Calculated properties

GFN1-xTB (tight binding) run on rhombohedral Pb4SnTe5 (R-3m, #166), biaxially strained by -2% in the (0001) plane finished: softest optical mode frequency at q = 0 (negative if unstable) = 48.00 1/cm
HISS run on orthorhombic TaW2Mo (Immm, #71), at 4 gigapascals finished: computed band gap = 0.00 eV
MACE-MPA-0 (machine-learned potential) run on Cs2CdSe2 (Ibam) finished: bulk modulus B = 16 GPa
r²SCAN run on monoclinic Cs2Na3LiF6 (C2, #5) finished: mean high-frequency relative permittivity = 2.113, mean long-wavelength refractive index = 1.454
LAK run on rhombohedral LaAgGa2 (R-3m, #166) (remark: doubtful: it includes the strain energy of another functional's geometry) finished: formation energy from the elements = -0.44 eV per atom
HSE06 run on hexagonal Zr3Al (P6_3/mmc, #194) finished: softest optical mode frequency at q = 0 (negative if unstable) = 110.6 1/cm
r²SCAN+D3(BJ) run on triclinic NbTe2Br2 (P-1, #2) finished: mean atomic volume = 29.5 Å^3/atom
HISS run on trigonal In4Al2P3Sb3 (P3m1, #156) finished: computed direct gap E_g,dir = 0.557 eV
r²SCAN-L run on tetragonal K2TiWN4 (I-4, #82) finished: computed band gap = 2.08 eV
r²SCAN run on tetragonal Y6Co4NiPd (I4/mmm, #139), +1.2% uniaxial strain parallel to [100] finished: net spin moment = 0.19 μ_B/atom
mBJ run on MgCd2ZnO4 (R3m) finished: CBM effective mass = 0.38 m_0
PET-OMat-S (machine-learned potential) run on BaSrMg2Zn4Ge4 (C2/m) finished: mean atomic volume = 21.9 Å^3/atom
AK13 run on tetragonal AuCd2AlS4 (I-42m, #121) finished: computed direct gap E_g,dir = 2.103 eV
PET-MAD-S 1.6 (machine-learned potential) run on trigonal RaMgBiH (P3m1, #156) finished: second-order elastic constant C44 = 15.47 GPa, ν_H = 0.313, aggregate compressional wave velocity V_P = 2.895 km s⁻¹, speed of sound (shear waves, polycrystal) = 1.511 km s⁻¹, elastic-constant Debye temperature T_D = 163.1 K
BEEF-vdW run on Ni5Cu (P4/mmm) finished: net spin moment = 0.46 μ_B/atom
r²SCAN run on ZrIr2Zn (P4/mmm), +0.75% biaxial strain in the (110) plane (remark: without LO-TO splitting) finished: maximum zone-center phonon frequency (no LO-TO splitting) = 220 1/cm
r²SCAN run on Cs2RbKF4 (P2/m) finished: mean interatomic distance between fluorine and its 6 nearest neighbouring atoms = 2.878 Å
r²SCAN run on LaYGaZn (F-43m) finished: mean atomic volume = 24.8 Å^3/atom
SCAN run on rhombohedral K4CdBi2 (R-3m, #166) finished: mean atomic volume = 46.3 Å^3/atom
r²SCAN+D4 run on tetragonal Cs4RbAgO2Te (P4/mmm, #123) finished: formation energy from the elements = -1.11 eV per atom
r²SCAN+SOC run on hexagonal MgCuGa (P-62m, #189) finished: formation energy from the elements = -0.15 eV per atom
SevenNet-0 (machine-learned potential) run on rhombohedral CuSc2O (R3m, #160), biaxially strained by -1.5% in the (0001) plane (remark: without LO-TO splitting) finished: maximum zone-center phonon frequency (no LO-TO splitting) = 383 1/cm
N12-SX run on monoclinic ordered CdS0.8Se0.2 (Cm, #8) finished: computed band gap = 1.99 eV
r²SCAN run on monoclinic HfGe3O8 (Pm, #6) finished: static dielectric constant κ = 9.7